DFT results

BaTl3 (#63) by r2SCAN => compression modulus 30 GPa
SrFeTi(PO4)3 (R3c) by r²SCAN+U => compression modulus 123 GPa
Y2NiRh2Si3 (#38) by r2SCAN => compression modulus 148 GPa
Ag2In (C2/c) by r2SCAN => compression modulus 85 GPa